We ran HLE17 on tetragonal CuSnSb₂(110) surface [#122] (10.9 Å film) and found that its work function is 5.6 eV. When rhombohedral BaHfP₂(112̄0) surface [#166] (7.8 Å film) is calculated with mTASK, the ionization energy is 3.0 eV. We ran DFT-LDA on rhombohedral V₃Mo₃Sb₂(101̄0) surface [#155] (4.1 Å film) (remark: doubtful: it includes the strain energy of another functional's geometry) and found that its surface energy is 2.1 J/m2. When Bi substituting for As (site 4 of 4) in Zr7As4 [P-1] (1 in 16) is calculated with r²SCAN, the lattice constant a is 3.723 Å, the lattice constant b is 8.381 Å, the lattice constant c is 15.18 Å, the mean distance from the doped site to its 8 nearest neighbours is 2.942 Å and the change in volume per atom is 1.354 %. We ran HSE on Ta₂AlC MAX phase(101̄0) surface (5.3 Å film) (remark: doubtful) and found that its density of states within about 0.2 eV of the Fermi level is 0.323 states/eV per atom. When a platinum-for-iron substitution (Pt_Fe) in tetragonal YFe₂SiP [#107] (1 in 10) is calculated with PET-OMat-S (machine-learned potential), the substitution energy is -0.4 eV. We ran v2-sregTM on trigonal ScInSnF₆ [#143] and found that its calculated band gap is 3.3 eV. We ran HSE on a sulfur-for-antimony substitution (S_Sb) (site 6 of 7) in trigonal In₂Al₆AsSb₇ [#156] (1 in 28) and found that its calculated gap between filled and empty levels is 0.000 eV. When tetragonal Sc₃Zr [#123] is calculated with vdW-DF2, the density of states within about 0.2 eV of the Fermi level is 1.631 states/eV per atom and the mean Fermi velocity is 2.165 10⁵ m/s. When cubic Sr₂MgZn(110) surface [#225] (11.2 Å film) is calculated with r²SCAN, the surface energy is 0.5 J/m2. We ran PET-OMat-S (machine-learned potential) on the (11-20) surface of CrV2MoN4 [P3m1] (5.5 Å film) and found that its surface energy is 2.4 J/m2. We ran GGA-PBEsol on tetragonal SrTe₂(100) surface [#140] (10.4 Å film) and found that its surface energy is 0.5 J/m2. We ran HSE06+D3(BJ) on monoclinic WMo₂Se₄Te₂ [#8] and found that its calculated band gap is 1.3 eV. When a neutral Ga vacancy in ScZn2Ga [P4/mmm] (32-atom cell, from the pure elements) is calculated with HSE (remark: doubtful: it includes the strain energy of another functional's geometry), the defect formation energy is 1.8 eV. We ran r²SCAN+D3(BJ) on a two-dimensional crystal of monoclinic HfNbS₂Te₂ [#10] (1 layer) and found that its energy of formation is -1.0 eV/atom. When monoclinic InGa₅P₂As₄ [#6] is calculated with r²SCAN, the longitudinal speed of sound in a polycrystal is 5.197 km/s, the transverse speed of sound in a polycrystal is 3.035 km/s and the elastic Debye temperature is 353.6 K. We ran AM05 on RhAgAuZn3 [I4/mmm] (remark: doubtful: it includes the strain energy of another functional's geometry) and found that its energy of formation is -0.3 eV/atom. When a neutral magnesium vacancy defect (Vac_Mg) in tetragonal MgScIr₄Ga₂ [#123] (32-atom cell, from the pure elements) is calculated with DFT-LDA (remark: doubtful: it includes the strain energy of another functional's geometry), the defect formation energy is 3.2 eV. When tetragonal VOF(001) surface [#92] (9.1 Å film) is calculated with WC, the work function is 3.8 eV. We ran r²SCAN on monoclinic Ba₂Ir₂S₃O [#6] and found that its volume is 23 Å³/atom. We ran r²SCAN on monoclinic Rh₄NiZn [#12] and found that its energy of formation is -0.1 eV/atom. We ran HSE on the (11-20) surface of Nb3WCN3 [P3m1] (5.9 Å film) and found that its calculated band gap is 0.0 eV. When a (110) thin film of Ti₂TaMo₃ (about 9 Å thick, with Zr for the outermost Ti) is calculated with r²SCAN, the work function is 4.4 eV. When the (11-20) surface of La2CuZnSi2 [P-6m2] (4.2 Å film) is calculated with AM05 (remark: doubtful: it includes the strain energy of another functional's geometry), the surface energy is 1.4 J/m2. We ran r²SCAN on a molybdenum-for-ruthenium substitution (Mo_Ru) in hexagonal Ba₃ZrRu₂O₉ [#194] (1 in 4) and found that its lattice constant a is 5.822 Å, its lattice constant c is 14.29 Å, its mean distance from the doped site to its 6 nearest neighbours is 1.959 Å and its change in volume per atom is 0.797 %. When γ2-Mn₅Al₈ [#160] is calculated with PBEsol+DMFT, the largest lasting moment of a d shell in the paramagnet is 2.330 μB and the largest instantaneous moment of a d shell is 2.860 μB. When a germanium-for-arsenic substitution (Ge_As) in tetragonal Pd₄Cu₃As [#139] (1 in 4) is calculated with r²SCAN, the density of states within about 0.4 eV of the Fermi level is 0.375 states/eV per atom. We ran HSE on a palladium-for-platinum substitution (Pd_Pt) in Cr3Si-type Ta₃Pt (1 in 8) and found that its density of states within about 0.4 eV of the Fermi level is 0.805 states/eV per atom. We ran DD-r²SCANH on a molybdenum-for-magnesium substitution (Mo_Mg) in orthorhombic MgVO₃ [#63] (25% Mo) (remark: doubtful) and found that its calculated widest gap near the Fermi level is 2.527 eV. When a gallium-for-zinc substitution (Ga_Zn) in zinc-blende ZnPo (1 in 16) is calculated with GGA-PBEsol (remark: doubtful: the k-mesh, or the interpolation on it, may be too coarse), the substitution energy is 0.5 eV. We ran DFT-LDA on tetragonal ZrF [#131] and found that its density of states within about 0.4 eV of the Fermi level is 0.771 states/eV per atom. We ran r²SCAN+D3(BJ)-ATM on a neutral native titanium interstitial (Tiᵢ) in orthorhombic In₂TiO₅ [#63] (32-atom cell, from the pure elements) and found that its defect formation energy is -0.4 eV.